DFT results

formula; symmetry; case; functional; remark; result
bare Al(111) surface; -; Al atom (bonded to 3 Cl, and to Al of the surface) of intact adsorbed AlCl3, at a coverage of 0.91/nm²; r2SCAN on r2SCAN+rVV10 geometries; -; "Bader atomic charge q(Al) in the electronic ground state 1.50 e; Bader charge on Al in the core-hole state, including the charge of the hole 1.22 e; increase in the adsorbate's Bader electron population with the core hole (an overestimate of the charge transfer) 0.96"
pristine (0001) facet of α-phase Al₂O₃; -; "surface Al atom (bonded to 5 O; 1.5 Å below the adsorbate-free surface's top heavy atom; one of 2 alike) beside the adsorbed product of the step HfCl3* → HfCl2* + Cl* (earlier: HfCl4 dissociates at its bond to Cl), at a coverage of 0.73/nm²"; r2SCAN on r2SCAN+rVV10 geometries; the product may have lower forms; "Bader atomic charge q(Al) in the electronic ground state 2.49 e; Bader charge on Al in the core-hole state, including the charge of the hole 2.94 e; peak-to-peak variation of the initial-state aluminum 2p3/2 shift among like atoms 0.25 eV"
ZrN; Fm-3m; Al migration by the vacancy mechanism, on N's site, paired with a vacancy of N; r2SCAN meta-GGA; -; "Bader atomic charge of aluminum in the transition-state configuration -0.31 e; transition-state aluminum magnetic moment 0.0 μB; V_rel (saddle point) 20.3 Å3; d_min(Al-N) at the TS 1.87 angstrom"
rhombohedral perovskite lanthanum aluminium oxide; -; vacancy–vacancy defect pair (V_Al–V_O), charge -1, atom: Al with 5 O at 1.77 to 1.87 Å, 2.1 Å from the defect; r2SCAN meta-GGA; -; "ground-state q_Bader(Al) 2.48 e; change in Al Bader charge relative to the perfect crystal -0.04 e"
one Al atom on a perfect, vacancy-free 1T-ZrS₂ ML sheet (freestanding); -; at the relaxed adatom position; r2SCAN+rVV10; -; "Al Bader charge 1.71 e; Hirshfeld magnetic moment of Al 0.56 μB; total magnetization 1 μB; shortest Al-S distance 2.29 angstrom"
monoclinic HfO2; P21/c; Al on Hf's site next to a vacancy of O, charge +1, on the O site with 3 Hf at 2.04 to 2.14 Å, atom: Al with 5 O at 1.83 to 2.06 Å, part of the defect; r2SCAN meta-GGA; -; ground-state q_Bader(Al) 2.50 e
clean AlN(101̄0); -; "surface Al atom (bonded to 3 N, and to Cl of the adsorbate; 0.1 Å above the adsorbate-free surface's top heavy atom) beside reacted BCl3 (split into BCl2 (on Al and N) and Cl (on Al)), at a coverage of 1.08/nm²"; r2SCAN on r2SCAN+rVV10 geometries; other products may be lower; "Bader atomic charge q(Al) in the electronic ground state 2.40 e; Bader charge on Al in the core-hole state, including the charge of the hole 2.66 e"
clean RuAl(110); -; "surface Al atom (bonded to 6 Ru and 4 Al, and to C of the adsorbate; level with the adsorbate-free surface's top heavy atom) beside reacted Pt(MeCp)Me3 (split into C8H12Pt (on Al and Ru), CH3 (on Al and Ru) and H (on Ru)), at a coverage of 1.00/nm²"; r2SCAN on r2SCAN+rVV10 geometries; other products may be lower; "Bader atomic charge q(Al) in the electronic ground state 1.96 e; Bader charge on Al in the core-hole state, including the charge of the hole 0.60 e"
gaseous tris(dimethylamido)aluminium (Al(NMe2)3); -; Al atom (bonded to 3 N), isolated molecule; r2SCAN on r2SCAN+rVV10 geometries; -; "Bader atomic charge q(Al) in the electronic ground state 2.36 e; Bader charge on Al in the core-hole state, including the charge of the hole 2.58 e"
one Al atom on a substrate-free 1H-MoSe₂ single layer with an isolated Se vacancy in the upper atomic plane of Se; -; where the adatom comes to rest after approaching the upper face; r2SCAN+rVV10; -; "Al Bader charge 0.75 e; Hirshfeld magnetic moment of Al 0.81 μB; total magnetization 3 μB; shortest Al-Mo distance 2.74 angstrom"
amorphous InGaZnO4 with 6.9 OH per nm²; -; Al atom (bonded to 2 C and Cl, and to O of the surface) of intact adsorbed AlMe2Cl, coverage 0.86 per nm²; r2SCAN on r2SCAN+rVV10 geometries; "one small patch, and a learned potential made the glass; the surface is metastable, as it has a lower form; a bond of the surface opens"; "Bader atomic charge q(Al) in the electronic ground state 2.34 e; Bader charge on Al in the core-hole state, including the charge of the hole 2.48 e; increase in the adsorbate's Bader electron population with the core hole (an overestimate of the charge transfer) 0.20"
germanium; -; Al–F defect pair (Al_Ge–Fᵢ), at the measured lattice, charge 0, atom: Al with 1 F at 1.74 Å and 3 Ge at 2.41 to 2.42 Å, part of the defect; r2SCAN meta-GGA; -; ground-state q_Bader(Al) 2.01 e